Calculated properties

r²SCAN+U run on InAl2TiO6 (space group R-3) finished: calculated density = 4.36 g/cm^3, energy relative to competing phases = 74 meV atom⁻¹